| Compound | Theory | Remark | Result |
|---|---|---|---|
| Al(CH₃)₂Br(ads) → Al(CH₃)Br(ads) + CH₃(ads) on Mo(111) | harmonic transition-state theory on rev-vdW-DF2 | this method missed its lab check on barriers | lg(k_fwd/s⁻¹) at 200 °C 7.4; lg(k_fwd/s⁻¹) at 300 °C 8.3; lg(k_fwd/s⁻¹) at 400 °C 8.9; log10 of the reverse rate coefficient in s⁻¹ per surface site at 300 °C, for unit coverages of the reacting species 8.5; log10 of the probability of reaction per surface impingement from the gas at 300 °C 0.0 |
| Al(CH₃)₃Cl* + NiCl* → Al(CH₃)₂Cl* + Ni(CH₃)Cl* on NiAl(110) (Al/Ni termination) | harmonic transition-state theory on rev-vdW-DF2 | this method missed its lab check on barriers; the path may rise further; only an estimate, as no saddle converged | log10 k_fwd (s⁻¹ per site, unit coverages) at 200 °C 9.4; log10 k_fwd (s⁻¹ per site, unit coverages) at 300 °C 10.1; log10 k_fwd (s⁻¹ per site, unit coverages) at 400 °C 10.5; log10 of the reverse rate coefficient in s⁻¹ per surface site at 300 °C, for unit coverages of the reacting species 2.0 |
| the reaction CH2C* → CH2* + C* on Ru(0001) | harmonic transition-state theory on r2SCAN+rVV10//rev-vdW-DF2 | the same calculation in rev-vdW-DF2 missed its lab check on barriers | lg(k_fwd/s⁻¹) at 200 °C -1.9; lg(k_fwd/s⁻¹) at 300 °C 0.8; lg(k_fwd/s⁻¹) at 400 °C 2.6; log10 of the reverse rate coefficient in s⁻¹ per surface site at 300 °C, for unit coverages of the reacting species 0.4 |
| surface reaction CHC(O)CH₂O(ads) + O(ads) → CHC(O)CHO(ads) + OH(ads) on Cu(111) | harmonic transition-state theory on RPBE//rev-vdW-DF2 | - | log10 k_fwd (s⁻¹ per site, unit coverages) at 200 °C 2.9; log10 k_fwd (s⁻¹ per site, unit coverages) at 300 °C 4.7; log10 k_fwd (s⁻¹ per site, unit coverages) at 400 °C 6.0; log10 of the reverse rate coefficient in s⁻¹ per surface site at 300 °C, for unit coverages of the reacting species -4.7 |